Ta(110)-supported Rh6 cluster, lowest form found, unreacted with the surface; r²SCAN+rVV10 (remark: this method missed its lab check); cluster binding energy per atom vs. separated adatoms on the surface (positive = bound): -0.05 eV; reaction energy for cluster(N) → cluster(N−1) + isolated adatom, all adsorbed: -0.04 eV; energy per metal atom referenced to the bulk phase of the metal: -0.92 eV; E$_b$/n relative to isolated gas-phase atoms (positive = bound): 6.70 eV; fragmentation energy into adsorbed clusters of 4 and 2 atoms: 0.07 eV; fragmentation energy into adsorbed clusters of 3 and 3 atoms: 0.06 eV
amorphous Al2O3 with 7.2 OH per nm², reaction C5H7O2* + H2 → Hacac + H* at a full inhibitor layer of acetylacetone (enol) (bound by Hacac + OH* → C5H7O2* + H2O; 3.6 per nm²), 1.11 nm² cell; r²SCAN+rVV10 (remark: one patch of a glass that a learned potential made; the slab has a lower form); ZPE correction to E$_{TS}$ (reference: separated reactants): 0.21 eV
YPdAl (Pnma, no. 62), r2SCAN structure, axes b < a < c; PBEsol + Boltzmann transport with a constant mean free path (remark: not checked against measurements); transverse Lorentz-force magnetoresistance Δρ/ρ (mean over three axes, B × MFP = 100 T nm): 2.2 %; transverse Lorentz-force magnetoresistance Δρ/ρ (mean over three axes, B × MFP = 1000 T nm): 45 %; orbital magnetoresistance with field parallel to current (average of three axes, B times mean free path = 100 T nm): 0.80 %; orbital magnetoresistance with field parallel to current (average of three axes, B times mean free path = 1000 T nm): 14 %
α-cristobalite SiO2(101) with 4.9 single silanols per nm², etch step (*O)3SiCl + H2O(g) → (*O)2SiCl(OH) + *OH (H2O breaking the Si-O back bond), 1.63 nm² cell; HSE06-D3(BJ)//r²SCAN+rVV10 with a CCSD(T) cluster correction (remark: r2SCAN+rVV10 missed its lab check on barriers; a higher saddle may lie on the way); E(TS) − E(adsorbed reactants): 1.94 eV; transition-state energy relative to the separated reactants: 1.33 eV; ΔE‡_rev: 1.26 eV
aqueous [Cd(C$_2$H$_8$N$_2$)(H$_2$O)$_4$]²⁺ ion, octahedral, singlet, ligand bound by 2 amine N; ligand, in any protonation state: ethylenediamine; B3LYP-D4/C-PCM with no outer waters; max. harmonic vib. freq.: 3831 cm-1
amorphous InGaZnO$_4$ with a low mass density of 5.53 g cm⁻³, Ga atom (bonded to 4 O at 1.80 to 1.93 Å), defect-free, quenched sample 7; HSE06 on r²SCAN geometries (remark: such values missed their lab check; a learned potential made the glass); ⁷¹Ga C_Q: 17.7 MHz
bare Ru(0001) versus amorphous Al2O3 with 7.2 OH per nm², initial uptake of tricarbonyl(1,3-cyclohexadiene)ruthenium with no inhibitor, precursor at 10 Pa; transition-state theory on rev-vdW-DF2//r²SCAN+rVV10 (no better than guessing on published processes) (remark: this method missed its lab check on sticking probabilities; first steps on ideal surfaces, not a film's selectivity; one patch of a glass that a learned potential made; the slab has a lower form; this approach missed its lab check on selectivity; uptake on Ru(0001) may be too high); log10 of the uptake rate ratio of Ru(0001) to Al$_2$O$_3$ at 150 °C: 14.3; log10 of the uptake rate ratio of Ru(0001) to Al$_2$O$_3$ at 250 °C: 12.5; log10 of the uptake rate ratio of Ru(0001) to Al$_2$O$_3$ at 350 °C: 11.3
amorphous In-Ga-Zn-O (In:Ga:Zn = 4:2:3), In atom (bonded to 6 O; 2.76 Å from the defect) at interstitial H (charge -1; as a hydroxyl; nearest metals Zn at 2.4 Å, Zn at 2.6 Å, Ga at 2.7 Å, In at 2.8 Å and In at 2.8 Å); LAK on r²SCAN geometries (remark: such values missed their lab check, which had only other elements; a learned potential made the glass; metals trap two of the electrons, and in HSE06 such forms are almost never as stable as charge +1); QCC C_Q for In-115: -97 MHz